Calculated properties

* the aqueous conversion of [Ta(C2H3O2)(OH)5]⁻ (octahedral, singlet, ligand bound by 1 carboxyl O) to [Ta(C2H3O2)(OH)5]⁻ (pentagonal bipyramidal, singlet, ligand bound by 2 carboxyl O), ligand, in any protonation state: acetate: r2SCAN-D4/SMD//B3LYP-D4 with no outer waters (remark: not checked against measurements) ΔG° at 25 °C 4.6 kJ mol⁻¹
* aqueous conversion of [MoO2(C2H3O3)(OH)(H2O)] (distorted octahedral, singlet, ligand bound by 1 alcohol OH and 1 carboxyl O, protonated at coordinated alcohol O) to [MoO2(C2H2O3)(H2O)2] (octahedral, singlet, ligand bound by 1 alcohol O and 1 carboxyl O), balanced by liquid water; ligand, in any protonation state: glycolate: LC-ωPBE-D3(BJ)/SMD//B3LYP-D4 with no outer waters (remark: not checked against measurements) ΔG° at 25 °C 9.9 kJ mol⁻¹
* aqueous conversion of [SnF3(H2O)3]⁺ (octahedral, singlet) to [SnF3(H2O)4]⁺ (pentagonal bipyramidal, singlet), balanced by liquid water: ωB97M-V/SMD//B3LYP-D4 with no outer waters (remark: not checked against measurements) ΔG° at 25 °C 22.5 kJ mol⁻¹
* aqueous conversion of [Sb(C4H3O6)(OH)]⁻ (distorted trigonal pyramidal, singlet, ligand bound by 1 alcohol O and 1 carboxyl O, protonated at alcohol O) to [Sb(C4H2O6)(H2O)]⁻ (seesaw, singlet, ligand bound by 2 alcohol O and 1 carboxyl O), balanced by liquid water; ligand, in any protonation state: L-tartrate: ωB97M-V/SMD//B3LYP-D4 with no outer waters (remark: not checked against measurements) ΔG° at 25 °C 7.5 kJ mol⁻¹